GGA-PBEsol predicts that a neutral vacant Zn site (4-fold site) in Ga5Sr2Zn3 (P-4m2, #115) (30-atom cell, from the pure elements) has a formation energy of 1.04 eV. optB88-vdW gives Mg4Ga2BiSbN8 (Pm) a me* of 0.11 mₑ. r2SCAN+rVV10 gives FeNi3Pd2Pt2 (P2/m, #10) an E_form of -0.08 eV per atom. r²SCAN predicts that a neutral Fe vacancy (site 1 of 4) in Fe15Si (Pm-3m) (32-atom cell, Fe-rich) has a formation energy of 2.09 eV. r²SCAN predicts that ordered MoGe0.5Si1.5(110) (P4mm, #99) (9.1 Å film) has a γ_surf of 2.12 J/m2. HLE17 predicts that a (101) thin film of CdO (about 10 Å thick, with Mg for the outermost Cd) has an ionization potential (IP) of 6.70 eV. HSE12s predicts that RuV2(0001) (P-3m1, #164) (13.3 Å film) (remark: doubtful: it includes the strain energy of another functional's geometry) has a γ_surf of 2.98 J/m2. HSE predicts that GaH2K(001) (Cmcm, #63) (18.0 Å film) (remark: doubtful: the gap is so narrow that the bands may be crossed or inverted) has a calculated band gap Eg of 0.07 eV. r2SCAN+SOC gives Mg at the Al position in AlC2Ta3 MAX phase (25% Mg) a DOS within ~0.4 eV of EF of 0.274 states/eV per atom. r²SCAN predicts that IMgSbSe2(100) (C2/m, #12) (19.8 Å film) has a γ_surf of 0.18 J/m2. GGA-PBEsol predicts that CoMoTiV (F-43m, #216) (remark: doubtful) has an average Fermi velocity of 2.422 10⁵ m/s. optB86b-vdW gives BiSc3Te2(001) (Immm, #71) (12.4 Å film) (remark: doubtful: it includes the strain energy of another functional's geometry) a γ_surf of 0.87 J/m2. r²SCAN gives Rh at the Ni position in BaNiO3 (P63mc, #186) (1 in 6) (remark: doubtful) a total magnetization of the cell of 1 Bohr magnetons and a largest atomic spin magnetic moment of 0.609 Bohr magnetons. r²SCAN predicts that a neutral vacant Ti site (site 2 of 2) in FeS6Ti3 (P-31c, #163) (40-atom cell) has a DOS within ~0.4 eV of EF of 0.438 states/eV per atom, a spin polarization near the Fermi level of -46.22 %, a total magnetization of the cell of 15.83 Bohr magnetons and a largest atomic spin magnetic moment of 3.648 Bohr magnetons. MACE-MPA-0 (machine-learned potential) gives the (111) surface of EuTl3 (Pm-3m) (8.2 Å film) a γ_surf of 0.42 J/m2. rev-vdW-DF2 gives Hf2Se8SnZr (C2/m, #12) an E_form of -1.05 eV per atom.